First-principles data

Compound & Space group & System & Functional & Remark & Substitution energy [eV] \\
\hline
Ag$_2$Bi$_2$O$_2$SSe & No. 99 & tellurium dopant on a selenium site, 1 in 4 & BEEF-vdW & doubtful: it includes the strain energy of another functional's geometry & 0.38 \\
ZrSi$_2$O$_6$ & No. 15 & sulfur dopant on an oxygen site (site 3 of 3), 1 in 24 & DFT-PBEsol & - & 4.05 \\
Ta$_2$Ru$_3$Pd$_3$ & No. 47 & platinum dopant on a palladium site (next to 2 Pd, 6 Ru and 4 Ta), 1 in 12 & r2SCAN+rVV10 & - & -0.77 \\
zinc-blende SiGe & - & copper dopant on a silicon site, 1 in 27 & DFT (LDA) & doubtful: it includes the strain energy of another functional's geometry & 1.28 \\
A15 Nb3Sn & Pm-3n & Cu substituting for Nb, 1 in 24 & r2SCAN+SOC & - & 0.67 \\
Mo$_2$PtAl$_9$ & No. 146 & gallium dopant on an aluminum site (site 3 of 5), 1 in 36 & SOGGA & - & 0.16 \\
wurtzite GaAs & P63mc & Hg substituting for Ga, 1 in 18 & DFT-PBEsol & - & 1.42 \\
titanium disilicide & No. 153 & lead dopant on a silicon site, 1 in 18 & DFT (LDA) & doubtful: it includes the strain energy of another functional's geometry & 2.47 \\
Hf$_2$ZrSn$_2$Se$_{10}$ & No. 2 & sulfur dopant on a selenium site (next to 1 Hf and 2 Sn), 1 in 20 & rVV10 & - & -0.35 \\
Fe$_5$Co$_3$Pt$_8$ & No. 6 & ruthenium dopant on an iron site (site 3 of 5), 1 in 10 & MACE-MPA-0 (machine-learned potential) & - & 0.70 \\
LaAuGa2Al4 & P4/mmm & Hg substituting for Ga, 1 in 8 & MS0 & doubtful: it includes the strain energy of another functional's geometry & -0.24 \\
RbYbO2 & R-3m & S substituting for O, 1 in 14 & SevenNet-l3i5 (machine-learned potential) & - & 1.72 \\
C14 TaCo2 & P63/mmc & As substituting for Co (site 2 of 2), 1 in 24 & DFT-r2SCAN & - & -0.59 \\
BaRh$_3$Ge$_2$ & No. 191 & aluminum dopant on a germanium site, 1 in 12 & r2SCAN+SOC & doubtful: it includes the strain energy of another functional's geometry & -0.09 \\
Mg$_2$SeTe & No. 123 & arsenic dopant on a tellurium site, 1 in 8 & DFT-r2SCAN & - & 1.47 \\
bcc indium & - & lanthanum on a lattice site, 1 in 32 & DFT-PBEsol & doubtful & -1.91 \\
Zr$_3$Ta$_3$Al$_2$C$_4$ & No. 156 & zinc dopant on an aluminum site (next to 6 Al, 3 Ta and 3 Zr), 1 in 6 & MACE-MPA-0 (machine-learned potential) & - & 0.67 \\
diiron silicide & No. 164 & antimony dopant on a silicon site, 1 in 12 & DFT-PBEsol & - & 2.72 \\
Ta5Si3 & Fmmm & Ag substituting for Ta (11-fold site), 1 in 20 & TM & doubtful: it includes the strain energy of another functional's geometry & 2.71 \\
PtNi$_3$CuAl$_3$ & No. 99 & silver dopant on a platinum site, 1 in 4 & PET-OMat-S (machine-learned potential) & - & 1.25 \\
In3AlSe6 & Cm & Hg substituting for In (4-fold site), 1 in 12 & r2SCAN+rVV10 & doubtful: it includes the strain energy of another functional's geometry & 2.05 \\
Cu$_2$GaAlTe$_4$ & No. 82 & tin dopant on an aluminum site, 1 in 4 & DFT-PBEsol & - & 1.25 \\
chalcopyrite ZnSnAs2 & I-42d & Ga substituting for Zn, 1 in 8 & DFT-HSE06 & doubtful: it includes the strain energy of another functional's geometry & 0.75 \\
HfPdTe$_4$ & No. 164 & chlorine dopant on a tellurium site (next to 3 Pd), 1 in 16 & OFR2 & doubtful: it includes the strain energy of another functional's geometry & -0.33 \\
BTO & No. 38 & tellurium dopant on a titanium site, 1 in 6 & DFT (LDA) & doubtful: it includes the strain energy of another functional's geometry & 7.39 \\
Ti$_6$Ni$_7$Al$_{16}$ & No. 225 & cadmium dopant on an aluminum site (12-fold site), 1 in 16 & DFT-HSE06 & - & 1.86 \\
In$_3$GaAs$_4$ & No. 25 & lead dopant on an indium site (site 2 of 2), 1 in 12 & PBEsol+D3(BJ) & doubtful: it includes the strain energy of another functional's geometry & 1.26 \\
Sc2Cu3Ga & R-3m & Si substituting for Ga, 1 in 4 & DFT (LDA) & doubtful: it includes the strain energy of another functional's geometry & -0.36 \\
half-Heusler TaCoSn & F-43m & P substituting for Sn, 1 in 8 & SevenNet-0 (machine-learned potential) & - & -0.83 \\
Co$_2$AlSi$_2$ & No. 164 & arsenic dopant on an aluminum site, 1 in 6 & DFT-r2SCAN & - & 1.45 \\
CaCu$_3$O$_4$ & No. 65 & barium dopant on a calcium site, 1 in 4 & PET-OMat-S (machine-learned potential) & - & 0.75 \\
HgZn3Te4 & R3m & Sb substituting for Te (site 4 of 4), 1 in 16 & DFT (LDA) & doubtful: it includes the strain energy of another functional's geometry & 1.25 \\